First-principles data

With DFT-r2SCAN, we obtain for rhombohedral GdAu3O6 (R-3) a crystallographic density Dx of 10.69 g/cm3, an E_compound − E_competing phases of 84 meV per atom and an E_coh of 4.15 eV atom⁻¹.

With Boltzmann equation in PET-MAD, on a structure that the potential relaxed and DFT didn't, with S's mass set to 127.6, we obtain for tetragonal GeTeS (I41/acd) (temperature: 300, mass of: S, mass: 127.6) an average κL at 300 K (MLIP, BTE, one element's mass modified) of 0.33 W/mK, a κL along the highest-κL direction with one element's mass modified (BTE, MLIP, 300 K) of 0.39 W/mK, a Boltzmann-transport lattice thermal conductivity κl along the poorest-conducting direction at 300 K from a machine-learned force field after mass substitution on one element of 0.30 W/mK, a κL,max/κL,min at 300 K with the mass of one element altered (MLIP, BTE) of 1.32, an average κL at 300 K without isotope scattering (MLIP, BTE, one element's mass altered) of 0.34 W/mK and a mean frequency-normalised phonon broadening at 300 K from Boltzmann transport using an ML force field with one element's atomic mass artificially changed of 2.33 %.

With r2SCAN+U, we obtain for hexagonal MoBO3 (P6322) a net magnetization of 0.0 μB per atom.

Calculations on orthorhombic NaTl2Cl3 (Cmmm) with Meep, on r2SCAN with the gap of HSE06 yield an extinction ratio of the wire grid at 193 nm of 25.3 dB and a wire-grid transmission for the passed polarisation at 193 nm of 28 %.

With DFT-r2SCAN, we obtain for trigonal SrOs2O6 (P-31m) a heat of formation of -1.7 eV atom⁻¹.

Calculations on the orthorhombic Sr2Ga2O5(101) surface (Pbca) with DFT-r2SCAN yield a surface energy of 1.2 J/m2.

With r2SCAN+U+rVV10, we obtain for V3(O2)F13 (P21/m) a modulus of rigidity of 9 GPa and a Young's modulus (Y) of 22 GPa.

With DFT-PBEsol, we obtain for Li5Ga2Al2 (P-3m1) a net magnetization of 0.0 μB per atom.